Compound & Space group & Case & Theory & Atomic volume [A^3/atom] \\
\hline
Al₂Ag₂SeS₃ & C2 & biaxial ε_∥ = -1.5%, (001) plane & MACE-MPA-0 (machine-learned potential) & 22.4 \\